{"formula": "an extra Cl atom in amorphous TaC", "case": "in one cell, at the most stable site, with nearby atoms Ta 2.44, Ta 2.56, Ta 2.64, C 2.69 Å away, without zero-point energy", "xc": "RPBE on rescaled r2SCAN geometries", "remark": "not checked against measurements; a site's energy may be too low, if the glass itself settled; a most stable site has a host atom moved to another place, and a lower one may have been missed; a learned potential made the glass", "solution energy per atom at the energetically most favourable site, relative to Cl₂(g) [eV]": 0.68}
{"formula": "In-Ga-Zn oxide (amorphous, 1:1:2 metal atomic ratio)", "case": "O atom (bonded to 1 In, 1 Ga and 1 Zn at 1.82 to 2.26 Å), defect-free, quenched sample 7", "xc": "HSE06 on r2SCAN geometries", "remark": "such values missed their lab check; a learned potential made the glass", "NQCC C_Q for ¹⁷O [MHz]": 5.71}
{"formula": "rutile GeO₂", "case": "complex of a Ge vacancy and substitutional Si on the Ge site, charge -3, spin 1/2, about C1 symmetry, nucleus: Si with 6 O at 1.76 to 1.81 Å, part of the defect, 1.8 Å from the atom with the most spin", "xc": "HSE06", "remark": "the isotropic part lacks core polarization", "weakest principal silicon-29 hyperfine coupling [MHz]": 22.9, "middle principal silicon-29 HFC value by magnitude [MHz]": 24.9, "²⁹Si HF tensor principal value A_ii (largest in magnitude) [MHz]": 25.7}
{"formula": "Os", "sg": "P63/mmc", "case": "free-standing 0.69 nm thick (11-20) film, 5 atomic layers, 300 K, current along [0001]", "xc": "RPBE on rescaled r2SCAN geometries", "remark": "not checked against measurements", "conductivity normalised by its bulk value at the same constant τ": 0.431}
{"formula": "Si(100)-2×1 with both atoms of every dimer capped by a single H", "case": "reaction Si-H* + Cu(dmap)2 → Si-Cu(dmap)* + Hdmap (ligand exchange on a hydrogen-ended surface; dmap = 1-dimethylamino-2-propoxo), 1.18 nm² cell", "xc": "r2SCAN+rVV10", "bond distance of the new Cu-Si bond in the product state [Å]": 2.21}
{"formula": "HCOOH* dissociation to COOH* and H* on the Rh(111) surface at a Cp precoverage of 1.3 nm⁻²", "case": "1.57 nm² cell", "xc": "harmonic transition-state theory on optB88-vdW//rev-vdW-DF2", "remark": "the same calculation in rev-vdW-DF2 missed its lab check on clean surfaces' barriers; any barrier to entering the layer is left out", "common logarithm of the reaction probability per surface collision from the gas phase at 300 °C, layer blocking not included": -0.6}
{"formula": "the reaction Co(PF3)4* → Co(PF3)3* + PF3* on Co/Si-terminated CoSi2(110)", "xc": "harmonic transition-state theory on r2SCAN+rVV10//rev-vdW-DF2", "remark": "the same calculation in rev-vdW-DF2 missed its lab check on barriers", "log10 k_f(200 °C) in s⁻¹": 9.3, "log10 k_f(300 °C) in s⁻¹": 9.6, "log10 k_f(400 °C) in s⁻¹": 9.8, "lg(k_rev/s⁻¹) at 300 °C, site-normalised, unit coverages": -18.8}
{"formula": "amorphous HfO₂ with 6.7 OH groups/nm²", "case": "surface O atom (bonded to 2 Hf, and to Si of the adsorbate; 1.3 Å below the adsorbate-free surface's top heavy atom) beside reacted SiH2 (turned into H3OSi (with OH from the slab, on O)), coverage 0.84 per nm²", "xc": "PBEsol ΔSCF on r2SCAN+rVV10 geometries", "remark": "its lab check passed, but had no case like this; one small patch, and a learned potential made the glass; other products may be lower", "O 1s binding energy (referenced to the vacuum level of the adsorbate-free surface, calibrated to one measured line) [eV]": 535.90, "O 1s binding energy shift relative to the substrate peak [eV]": 1.39}